Simulation summary

At the PBEsol level, cubic CrRu3 (space group Pm-3m) shows an atomic volume of 13 A^3/atom. According to LDA, orthorhombic HfFe2O (space group Cmmm) (spins parallel) has a highest spin moment of any atom of 2.461 Bohr magnetons. At the PBEsol level, monoclinic ordered Si0.5Ge0.25Sn0.25 (space group P2/m) (+1% biaxial strain in the (010) plane) shows a total energy per atom referenced to zero strain of 1.931 meV per atom and a half-trace of the in-plane stress tensor (compression negative) of 1.355 GPa. At the r²SCAN level, triclinic C14H18Br2At2N2 (space group P-1) (remark: doubtful) shows a conduction-band effective mass of 4.27 mₑ. At the optB88-vdW level, trigonal ordered TiSe1.75Te0.25 (space group P3m1) shows a N(E) within ~0.4 eV of EF of 0.414 states/eV per atom. At the WC level, Zr3TiS8 (space group Cmmm) shows an atomic volume of 22 A^3/atom. According to LDA, CoAu3In2 (space group Cm) has a magnetic moment of 0.2 μB per atom. At the HSEsol level, tetragonal Nb2VPt (space group P42/mmc) (spins alternating (100) planes) (remark: doubtful) shows an atomic volume of 16 A^3/atom. According to PBEsol+DMFT, rhombohedral Rh4Pt (space group R-3m) (on the lattice of Rh4Ni) has a maximum long-time d-shell magnetic moment in the paramagnetic phase of 0.115 Bohr magnetons, an instantaneous d-shell moment (maximum over sites) of 1.301 Bohr magnetons and a quasiparticle mass enhancement of 1.164. At the r²SCAN level, tetragonal Fe2Ni9Cu (space group P4/mmm) shows an atomic volume of 11 A^3/atom. Measurements on unstrained MoRh (phase not stated) find a band gap of 0 eV (a metal, no gap). According to r²SCAN, orthorhombic MoRh (space group Cmmm) (on the lattice of NbRh) has a calculated band-gap energy of 0.0 eV. According to LDA, rhombohedral VSiC2 (space group R3m) (remark: doubtful: it includes the strain energy of another functional's geometry) has a ΔHf of 0.1 eV per atom.